Simulation summary

At the DFT (LDA) level, a free-standing 2D crystal of Sb2Te3 (No. 166) (2 layers) shows an ionization energy of 4.89 eV.

In the lab, CaF2 (Fm-3m) shows an ionisation energy of 11.96 eV (printed as work function, Fermi energy plus half the gap). At the DFT-HSE06 level, a (111)-oriented surface of cubic CaF2 (15.6 Å film) shows an ionization energy of 9.67 eV.

At the PBEsol+D3(BJ) level, a sheet of MgZnBr4 (C2/m) (3 layers) shows an ionization energy of 7.11 eV.

According to DFT-PBE, a (11-20)-oriented surface of HfSiC2 (No. 160) (6.6 Å film) has an ionization energy of 3.78 eV.

At the HSE06@PBE level, a (11-20)-oriented surface of HgZnS2 (No. 160) (4.0 Å film) shows an ionization energy of 6.62 eV.

According to optB86b-vdW, a (110)-oriented surface of zinc-blende CuCl (9.6 Å film) has an ionization energy of 5.41 eV.

According to DFT-PBEsol, a (11-20)-oriented surface of AgInGe2O6 (No. 148) (10.4 Å film) has an ionization energy of 6.91 eV.

At the AM05 level, a sheet of W2MoS4Se2 shows an ionization energy of 5.58 eV.

According to DFT (LDA), a (0001)-oriented surface of ε-In2S3 (8.8 Å film) has an ionization energy of 6.96 eV.

According to DFT-PBE, the (001) surface of ScLuO3 (C2/m) (5.9 Å film) has an ionization energy of 5.99 eV.

At the WC level, a (100) thin film of Mg5ZnO6 (about 13 Å thick, with Sn for the outermost Mg) shows an ionization energy of 4.79 eV.

According to DFT-PBE, the (11-20) surface of Ge3C (R3m) (3.6 Å film) has an ionization energy of 4.62 eV.

According to r2SCAN+D4, a (10-10)-oriented surface of 2H-SiC (No. 186) (10.7 Å film, hydrogen-capped) has an ionization energy of 5.12 eV.

At the DFT-PBE level, the (100) surface of Zn5S4Te (I-4m2) (5.9 Å film) shows an ionization energy of 5.00 eV.

According to HSE06@PBE, a (10-10)-oriented surface of 2H-SiGe (13.5 Å film, hydrogen-capped) has an ionization energy of 4.69 eV.

According to DFT (LDA), a (010)-oriented surface of Sn2Ge2SeTe3 (No. 8) (10.8 Å film) has an ionization energy of 4.96 eV.

According to DFT-PBE, a sheet of Bi2Te3 has an ionization energy of 5.36 eV.

According to WC, a (001)-oriented surface of GeSiN2O (No. 4) (9.6 Å film) has an ionization energy of 6.36 eV.

At the SCAN level, a free-standing 2D crystal of TiSn3S7Se shows an ionization energy of 6.81 eV.

At the HSE06@PBE level, a free-standing 2D crystal of WMoO4 (No. 8) (1 layer) shows an ionization energy of 6.91 eV.

According to RPBE, the (110) surface of zinc-blende FeN (F-43m) (5.9 Å film) (remark: doubtful) has an ionization energy of 4.95 eV.

According to AM05, a (110)-oriented surface of AgInTe2 chalcopyrite (9.0 Å film) has an ionization energy of 5.00 eV.

According to MS2, a (010)-oriented surface of SnSiO4 (No. 65) (12.9 Å film) has an ionization energy of 7.44 eV.

Experimentally, BaO (Fm-3m) has an ionisation energy of 5 eV (photoemission threshold). According to PBE+D4, a (110)-oriented surface of NaCl-type BaO (11.9 Å film) has an ionization energy of 2.68 eV.